First-principles data

formula & symmetry & theory & remark & energy of mixing from Sn4S3Se3Te2 and Sn4O3Se3Te2 in the Pm structure [meV/atom] \\
\hline
Sn4SO2Se3Te2 & Pm & MACE-MPA-0 (machine-learned potential) & doubtful: it includes the strain energy of another functional's geometry & 12.37 \\